When the (10$\bar{1}$0) surface of 2H-silicon carbide (hydrogen-terminated film, 16.0 Å thick) is calculated with DFT (PBEsol), the ionisation energy is 4.92 eV.
We ran r2SCAN+D3(BJ) on a sheet of Mo2S3Te (space group Cm) (1 layer) and found that its ionisation energy is 5.58 eV.
We ran DFT (PBEsol) on the (110) surface of chalcopyrite cadmium germanium arsenide (t$_{film}$ = 4.2 Å) and found that its ionisation energy is 5.36 eV.
When a 2D sheet of ordered InTe$_{0.5}$Se$_{0.5}$ (space group R3m) (1-layer slab) is calculated with PBEsol+D3(BJ) (remark: doubtful), the ionisation energy is 5.31 eV.
When a 2D sheet of ordered GeS$_{0.25}$Se$_{0.25}$Te$_{0.5}$ (space group P2$_{1}$/m) (layer count 2) is calculated with rev-vdW-DF2, the ionisation energy is 4.63 eV.
When a sheet of AgAlCl4 (space group C2/m) (2 layers) is calculated with PBE+D3(BJ), the ionisation energy is 6.44 eV.
When the (100) surface of ordered Sn$_{0.5}$Si$_{0.5}$O$_{2}$ (space group P$\bar{4}$2$_{1}$m) (t$_{film}$ = 4.5 Å) is calculated with HSE06+D3(BJ)-ATM, the ionisation energy is 9.23 eV.
When the (11-20) surface of CdZnSSe (space group R3m) (8.2 Å film) is calculated with DFT (PBE), the ionisation energy is 5.86 eV.